Computed values

MgZn (space group Cmcm); r2SCAN; mean Bader charge (Mg) 1.49 e; mean Bader charge (Zn) -1.49 e
Ni6Zn2Al (space group P-62m); r2SCAN; electrons per atom (filled shells, Ni 3d) 9.0; band centre from the Fermi level (filled shells, Ni 3d) -1.69 eV; electrons per atom (filled shells, Zn 3d) 10; band centre from the Fermi level (filled shells, Zn 3d) -7.35 eV; electrons per atom (filled shells, Al 3p) 2.5; band centre from the Fermi level (filled shells, Al 3p) -4.36 eV
RhZnIn2 (space group P63/mmc); r2SCAN; field gradient Vzz (Rh) 1.74 ×10²¹ V/m²; field gradient's asymmetry (Rh) 0.00; field gradient Vzz (Zn) 9.82 ×10²¹ V/m²; field gradient's asymmetry (Zn) 0.00; quadrupole coupling size (Zn) 29.0 MHz; highest NQR line (Zn) 8.69 MHz
C16H12I2 (space group R-3m); r²SCAN+rVV10; field gradient Vzz (I) 94.0 ×10²¹ V/m²; field gradient's asymmetry (I) 0.00; quadrupole coupling size (I) 1564 MHz; highest NQR line (I) 469 MHz
Mn2Au8Al (space group C2/m); r2SCAN; electrons per atom (filled shells, Mn 3d) 5.5; band centre from the Fermi level (filled shells, Mn 3d) -3.58 eV; electrons per atom (filled shells, Au 5d) 9.7; band centre from the Fermi level (filled shells, Au 5d) -4.85 eV; electrons per atom (filled shells, Al 3p) 2.5; band centre from the Fermi level (filled shells, Al 3p) -4.53 eV
NiRh4Ir7 (space group P-1); r2SCAN; magnetisation 0.16 T; spin polarisation at Fermi level -9 %
Ba2Nd2Cu2Ti2O11 (space group P4/mmm); r²SCAN+U (remark: 4f levels left out); energy above hull 0.0 meV/atom; density 6.59 g/cm³; net moment without 4f moments 0.00 μB per formula unit
MoRhPt2 (space group I-4m2); r2SCAN; absorption of a small sphere in water (400 to 700 nm) 6.2 μm²/μm³; absorption of a small sphere in water (700 to 1350 nm) 2.5 μm²/μm³
AuSnSbTe3 (space group P21/m); r²SCAN+rVV10; theoretical least direct gap with spin-orbit coupling 0.50 eV
PdSiS3 (space group C2/m); r²SCAN+rVV10 shifted to the HSE06 gap; refractive index at long wavelengths 2.59; electronic permittivity 6.71; refractive index at 589 nm 2.81; birefringence at long wavelengths 0.484; birefringence at 589 nm 0.596; onset of direct absorption at 1 per μm 2.71 eV
C7H8O4 (space group P21/c); r²SCAN+rVV10; hole mass (along b) 2.5 m_e; hole mass (at 4° from a) 46 m_e
Ba2SiTe5 (space group Cm); r²SCAN+rVV10; mean Bader charge (Ba) 1.42 e; mean Bader charge (Si) 0.78 e; mean Bader charge (Te) -0.73 e